Crystal	Space group	System	measured	Theory	Calculated width of the largest electronic gap close to E_F [eV]	Calculated electronic gap between occupied and empty levels [eV]
Hg5Zn2Se7	P1, triclinic	As(Se) defect (site 2 of 4), substituted fraction x = 1/14	-	HSE06	0.273	0.000
stibnite Sb2S3	-	Hg(Sb) defect (3-fold site), substituted fraction x = 1/16	undoped Sb2S3 (Pnma): band gap 1.7 eV (0 K)	LDA	1.047	0.000